We ran r2SCAN with a full core hole on an O atom (neighbours Ga at 1.92 Å (which has 4 O), Ga at 1.94 Å (4 O), Ga at 2.02 Å (4 O), Zn at 2.05 Å (4 O); 3.96 Å from the defect) at an O vacancy (charge +2; the missing O was bonded to 2 Ga and 1 Zn; nearest metals Ga at 2.0 Å, Ga at 2.1 Å, Zn at 2.5 Å, Ga at 3.3 Å and Ga at 3.4 Å) in non-crystalline Ga-Zn oxide of metal composition Ga:Zn = 1:1 (convolved with a 1 eV broadening function, energies calibrated on the observed peak of ZnO) (remark: not checked against measurements; a learned potential made the glass) and found that its peak cross-section of the O K-edge absorption (1st of 2 peaks) is 1.54 Mb and its peak cross-section of the O K-edge absorption (2nd of 2 peaks) is 0.94 Mb.

When the reaction Si-C + CH3OH → Si-OCH3 + H-C of one molecule with one Si-C bond in a-SiC:H with 42 at.% H (modeled as Si40C44H60) (typical site, 1.89 Å Si–C bond between the attacked Si (bonded to 4 C) and the leaving C (bonded to 2 H and 2 Si, at 105°, 107° and 115° to the bond), encounter complex before reaction) is calculated with r2SCAN+rVV10 (remark: the glass is a bond-switching model), the distance from the attacked Si to the leaving C is 1.88 Å, the distance from the attacked Si to the molecule's O is 4.95 Å, the distance from the molecule's O to the transferred H is 0.97 Å and the distance from the leaving C to the transferred H is 2.66 Å.

When the etch step Cl2(g) → Cl (on 1 O and 1 Ti) + Cl (on 1 Ti), with the surface's Ti-O parted (Cl2 breaking its Cl-Cl bond) on clean (001) surface of anatase TiO2 (cell area 1.28 nm²) is calculated with ωB97M-V//r2SCAN+rVV10 (remark: not checked against measurements; the surface is metastable, as it has a lower form), the reaction energy (from the separated reactants to the product) is -1.10 eV.

When a tin-for-silicon substitution (SnSi) in zircon (ZrSiO4) (chemical potentials referenced to the elemental phases) is calculated with rev-vdW-DF2 with HSE06 band edges (remark: not converged with the cell's size; not checked against measurements), the formation energy with Fermi level in mid gap is 6.15 eV and the most stable charge with Fermi level in mid gap is 0.00 e.

When the nitrogen interstitial (N_i) in orthorhombic Sb2S3 (chemical potentials referenced to the elemental phases) is calculated with rev-vdW-DF2 with HSE06 band edges (remark: a lower state may be missing; not checked against measurements), the formation energy with Fermi level in mid gap is 1.71 eV and the most stable charge with Fermi level in mid gap is -1 e.

We ran CCSD(T)//ωB97X-D3(BJ) on gaseous TiF3(NH3) (name: amminetrifluorotitanium) (remark: not checked against measurements; a ground state's spin is unsure; this method's vertical and adiabatic electronic energies are in an impossible order, so at least one is poor) and found that its adiabatic electron affinity (the anion is in loosely held pieces) is 0.14 eV.

We ran r2SCAN on an O atom (bonded to 1 In, 1 Ga and 1 Zn; 3.13 Å from the defect) at interstitial H (charge -1; as H on metal; nearest metals Zn at 1.6 Å, In at 1.9 Å, Ga at 2.5 Å, Ga at 3.0 Å and Ga at 3.4 Å) in amorphous In-Ga-Zn oxide (In:Ga:Zn = 1:1:2) (remark: such values missed their lab check; a learned potential made the glass; usually not the lowest form at this charge; includes a lasting rearrangement of the glass) and found that its quadrupole coupling C_Q of ¹⁷O is 5.07 MHz and its field-gradient asymmetry η is 0.82.

We ran HSE06-D3(BJ)//r2SCAN+rVV10 with a CCSD(T) cluster correction on the reaction O-ZnMe* + NH3 → O-Zn(NH2)* + CH4 (co-reactant's ligand exchange; following O-H* + ZnMe2 → O-ZnMe* + CH4; the grafted Zn is bonded to one O of the surface) on α-cristobalite SiO2(101) surface with 4.9 single silanol groups/nm² (simulation cell of area 1.63 nm²) (remark: r2SCAN+rVV10 missed its lab check on barriers) and found that its activation barrier (from the adsorbed state) is 1.13 eV, its transition-state energy (relative to the separated reactants) is 0.17 eV, its reverse barrier (from an intermediate) is 1.52 eV and its overall barrier (largest rise from any state to a later one, desorption included) is 1.13 eV.

We ran r2SCAN on B bound to the Zr vacancy in ZrSi2 (zirconium silicide) in Cmcm, No. 63 (B coordination: 3 Si + 1 Zr, off-lattice host Si) and found that its Bader charge of B is -1.73 e and its Bader volume of B is 14.8 Å³.

When the nitrogen–nitrogen complex (NO–NO) in hexagonal La2O3 in P-3m1, No. 164 (charge +2, spin 1, on the O site with 6 La at a mean 2.73 Å and the O site with 4 La at a mean 2.39 Å, about Cs symmetry, nucleus: La with 6 O at 2.31 to 2.75 Å and 1 N at 2.70 Å, 2.7 Å from the atom with the most spin) is calculated with HSE06 (remark: the isotropic part lacks core polarization), the isotropic ¹³⁹La hyperfine coupling a is 31.5 MHz and the axial ¹³⁹La hyperfine coupling b (A∥ = a + 2b) is 7.09 MHz.

When the yttrium–vacancy complex (YHf–VO) in zircon-type HfSiO4 (charge 0, spin 1/2, about Cs symmetry, nucleus: Hf with 8 O at 2.09 to 2.27 Å, 3.64 Å from the atom with the most spin) is calculated with r2SCAN on HSE06 geometries (remark: this charge is never the stable one), the net spin on the atom (in its Voronoi cell) is 0.010 electrons.

When Co(C6H5N3)(OH)(H2O)4²⁺ (aq) (octahedral, singlet, ligand bound by 1 ring N, protonated at ring N; ligand, in any protonation state: benzotriazole) is calculated with B3LYP-D4/C-PCM with no outer waters, the O-H bond length of the most positive H is 0.974 Å, the zero-point energy is 599.6 kJ/mol and the coordination number of Co is 6.